r²SCAN+rVV10 run on clean W(110) surface, MoF6 adsorbed on a full inhibitor layer of bis(dimethylamino)dimethylsilane (bound by SiMe2(NMe2)2 → SiC4H12N* + C2H6N*; 1.3 per nm²), less one molecule per cell,, supercell area of 1.48 nm² finished: minimum F(molecule)–W(surface) distance = 2.02 Å, precursor Mo height above the top non-hydrogen atom of the undisturbed layer = -0.9 Å, q_Bader of the adsorbed molecule = -1.96 e